Formula  Symmetry  Case  Functional  Remark  Energy of substitution [eV]
orthorhombic Co4Al3Ge  Pmmm  Co-site Fe (next to 8 Al), substituted fraction x = 1/16  DFT-PBEsol  -  0.29
monoclinic Sc5ZrN6  C2/m  N-site O (site 2 of 2), substituted fraction x = 1/18  vdW-DF-C09  doubtful: it includes the strain energy of another functional's geometry  -2.08
cubic Hf3Zn3N  Fd-3m  Zn-site Ag (6-fold site), substituted fraction x = 1/12  DFT-HSE06  -  0.38
monoclinic MgGaAlO4  C2/m  Ga-site Cd, substituted fraction x = 1/6  DFT-PBEsol  -  4.40
orthorhombic BaTiO3  Amm2  Ba-site Lu, substituted fraction x = 1/8  DFT-PBEsol  -  0.34
hexagonal LaZrNi4Ga2  P-6m2  Ga-site Pb, substituted fraction x = 1/8  r²SCAN+rVV10  -  1.29
orthorhombic TaPd2  Immm  Pd-site vanadium, substituted fraction x = 1/18  DFT-r2SCAN  -  1.36
orthorhombic Ti3Rh  Cmcm  Ti-site Ta (site 1 of 2), substituted fraction x = 1/24  DFT-HSE06  doubtful: it includes the strain energy of another functional's geometry  0.31
Ti5CuSb2  C2/c  Li substituting for Cu, 1 in 4  PET-OMat-S (machine-learned potential)  -  1.07
monoclinic Y2I3  C2/m  Y-site Ti (9-fold site), substituted fraction x = 1/12  r²SCAN+D3(BJ)-ATM  -  1.55
NiSi2  Fm-3m  In substituting for Ni, 1 in 16  DFT-r2SCAN  -  5.26
tetragonal KBrF4  I4/mcm  K-site Cs, substituted fraction x = 1/4  DFT-r2SCAN  -  0.16
bcc Fe  Im-3m  Al substituting for Fe, 1 in 32  DFT-r2SCAN  doubtful: it includes the strain energy of another functional's geometry  -0.97
Pt3Al  I4/mcm  Bi substituting for Al, 1 in 8  PET-MAD-S 1.6 (machine-learned potential)  -  2.94
HfSn3Se8  P-1  P substituting for Se (site 1 of 4), 1 in 16  DFT (LDA)  doubtful: it includes the strain energy of another functional's geometry  1.89
MgLa2Zn3In4  C222  Ge substituting for In (site 2 of 3), 1 in 12  DFT (LDA)  doubtful: it includes the strain energy of another functional's geometry  0.23
Pd3CuSe6  R3  C substituting for Se (site 1 of 2), 1 in 24  PET-OMat-S (machine-learned potential)  -  3.78
hexagonal HfZrNbN3  P-6m2  Hf-site Ti, substituted fraction x = 1/8  DFT-PBEsol  -  0.11
monoclinic Y3Cu2Ga7  C2/m  Ga-site Si (7-fold site), substituted fraction x = 1/21  MACE-MPA-0 (machine-learned potential)  -  0.29
rhombohedral TiSn3S7Se  R3m  S-site As (site 3 of 3), substituted fraction x = 1/14  PET-OMAD-S (machine-learned potential)  -  1.48
cubic Cs2MoBr6  Fm-3m  Br-site Se, substituted fraction x = 1/24  DFT-r2SCAN  doubtful: the cells may differ in a second way, such as a distortion that only some of them made, so their differences needn't come from the stated change  0.89
rhombohedral HfZr2S6  R-3  Hf-site Ta, substituted fraction x = 1/4  r²SCAN+rVV10  doubtful  2.24
orthorhombic ordered Ba0.5Ca0.5O  Pnma  Ba-site Sc, substituted fraction x = 1/8  DFT-HSE06  -  0.80
orthorhombic GeSe2  Fdd2  Ge-site Re (site 1 of 2), substituted fraction x = 1/12  TM  doubtful: it includes the strain energy of another functional's geometry  1.51
orthorhombic Ti3Nb3Al10  Cmmm  Nb-site Zr (next to 12 Al), substituted fraction x = 1/6  DFT-r2SCAN  -  -0.47
cubic Mg3Au4Sn  Im-3m  Sn-site Sb, substituted fraction x = 1/4  TM  doubtful: it includes the strain energy of another functional's geometry  0.54
rhombohedral PtPd3Ga4  R3  Ga-site Al (next to 6 Ga, 6 Pd and 1 Pt), substituted fraction x = 1/16  DFT-PBEsol  -  -0.50
AcHBrI  R3m  Se substituting for Br, 1 in 7  rev-vdW-DF2  -  2.84
trigonal YScPd  P31m  Sc-site Ta, substituted fraction x = 1/9  DFT-r2SCAN  -  1.36
tetragonal SrTiO3  I4/mcm  S substituting for O (6-fold site), 1 in 24  DFT (LDA)  doubtful: it includes the strain energy of another functional's geometry  4.72
LuCuIn  P31m  Sc substituting for Lu, 1 in 9  optB88-vdW  doubtful: it includes the strain energy of another functional's geometry  0.06
trigonal MgCd3Se3Te  P3m1  Se-site Br (site 3 of 3), substituted fraction x = 1/12  DFT-HSE06  doubtful: it includes the strain energy of another functional's geometry  1.05